Computed values

Compound & Symmetry & System & Method & Remark & Result & lab value \\
\hline
Al3B3P4As2 & Cm & neutral As vacancy (4-fold site), 48-atom cell, from the pure elements & DFT (PBEsol) & - & formation energy 0.91 eV & - \\
Au3Ni8Sc & R3m & - & DFT (PBEsol) & - & density of states within about 0.4 eV of the Fermi level 1.138 states/eV per atom & - \\
Ga3NiSr & I4mm & (100) slab, 6.4 Å thin film & hybrid DFT (HSE06) & - & density of states within about 0.2 eV of the Fermi level 0.461 states/eV per atom & - \\
Cu3CoSc4 & P4/mmm & - & hybrid DFT (HSE06) & - & magnetic moment 0.09 μB per atom & - \\
CaZn2GaSi & I-4m2 & (100) surface, 8.0 Å film & DFT (r2SCAN) & doubtful & density of states within about 0.2 eV of the Fermi level 0.277 states/eV per atom & - \\
SrIn2O4 (strontium indate) & P2_1/m & - & DSH & - & calculated band gap 4.84 eV & SrIn2O4 (tunnel structure, Pnma): band gap = 3.6 eV \\
ordered inverse spinel zinc orthotitanate & - & Ga_Zn (4-fold site), 1 of 8 replaced & PBEsol+DMFT & - & largest lasting moment of a d shell in the paramagnet 0.031 μB; largest instantaneous moment of a d shell 1.086 μB & - \\
ordered Na0.25Li0.75CN & Pm & - & DFT (PBEsol) & doubtful & hole mass (harmonic mean over directions) 5.787 m_e & - \\
Ir4MgSr2Ge3 & P-4m2 & C_i×, 30-site supercell & DFT-LDA & - & density of states within about 0.4 eV of the Fermi level 0.393 states/eV per atom & - \\
K2NiF4-type C2S & - & H_O (next to 2 Si), 1 of 20 replaced & r2SCAN+rVV10 & - & substitution energy 7.11 eV & - \\
ordered PbSe0.6Te0.4 & Immm & (010) slab, 12.5 Å thin film & hybrid DFT (HSE06) & - & electron affinity 3.37 eV & - \\
Al2NiTa & P4/mmm & (110) slab, 6.0 Å thin film & vdW-DF-C09 & doubtful: it includes the strain energy of another functional's geometry & surface energy 2.39 J/m² & - \\